At the r²SCAN+rVV10 level, a film of Pt(100) (Fm-3m) on AuSn(10-10) (P63/mmc), coincidence cell 2 shows a W_sep of 3.15 J m-2, a shortest nearest-neighbour distance across the interface of 2.58 Å and a ΔΦ (film relative to the substrate) of 1.42 eV.